Calculated properties

Task: estimate the r2SCAN-L result for Cu<sub>2</sub>Rh<sub>3</sub>CoMo<sub>2</sub> in C222 (remark: doubtful: it includes the strain energy of another functional's geometry).
Answer: mixing enthalpy with respect to I4/mmm MoRh<sub>2</sub>Cu and I4/mmm MoCo<sub>2</sub>Cu 18.71 meV/atom